rev-vdW-DF2 predicts that the band of the B-O stretch of O bonded to B and Si (one mode per cell) at the reacting site after the step O-H* + BCl3 → O-BCl2* + HCl on hydroxylated (101) face of α-cristobalite SiO2 with 4.9 OH nm⁻² present as single silanols (1.6 nm² surface cell) (remark: such values missed their lab check in r2SCAN+rVV10; the product may have lower forms) has a harmonic wavenumber of 1337 cm-1.
transition-state theory on PBEsol predicts that one Nb adatom at the triangular-microfaceted B step of the Rh(111) surface (remark: the same calculation in r2SCAN+rVV10 missed its lab check on barriers; the adatom is metastable, as it's lower once it enters or rearranges the surface; the prefactor is assumed, and may be tenfold off; only a scale, as the barrier is under 3 kT) has a rate per path of descending the step by exchange (25 °C) of 9.5e+11 s⁻¹, a rate per path of descending the step by exchange (100 °C) of 1.2e+12 s⁻¹, a rate per path of descending the step by exchange (250 °C) of 1.5e+12 s⁻¹ and a rate per path of descending the step by exchange (400 °C) of 1.7e+12 s⁻¹.
PW6B95-D3(BJ)//ωB97X-D3(BJ) gives the gas-phase reaction MoO2(acac)2 + SiH(NH2)3 → MoH(O)(OSi(NH2)3)(acac)2 (second reactant: a molecular model of a hydride on nitride; surface modeled: silicon nitride; acac: acetylacetonate) (remark: not checked against measurements) an activation enthalpy at 298 K (from separated reactants, singlet path) of 73.5 kJ/mol.
hybrid DFT (HSE06) predicts that N on O's site next to N on O's site in rutile GeO2 (space group P42/mnm) (charge +1, spin 1/2, about C1 symmetry, nucleus: N with 1 N at 1.44 Å and 3 Ge at 1.92 to 2.08 Å, part of the defect, 1.44 Å from the atom with the most spin) (remark: this charge is never the stable one) has a net p spin on the atom (in its PAW sphere) of 0.060 electrons.